Simulation summary

[HSE] Ba2Cl2NiO10Te4 (space group P-1), N on the O site (site 5 of 5), site fraction 1/20 (remark: doubtful: the cell isn't fully relaxed): substitution energy = 4.81 eV
[rev-vdW-DF2] Bi3Se4 (space group R-3m), sheet, 2-layer: theoretical band gap = 0.00 eV